ordered In0.75Ga0.25P0.375As0.625 (#1), v_Ga⁰ center (next to 1 As and 3 P), vs. pure elements, 32 atoms/cell by PET-OMat-S+D3(BJ) (machine-learned potential) => formation energy 3.6 eV
C2 Hf2 Ti1 (#12) by PBEsol => formation energy -0.8 eV per atom
GaB2P3 (P3m1) by LDA => calculated gap between filled and empty levels 0.000 eV
TiCoNi2Al4 (P4/mmm), Hf substituting for Ti, 1 in 4 by r2SCAN+SOC => density of states within about 0.4 eV of the Fermi level 0.523 states/eV per atom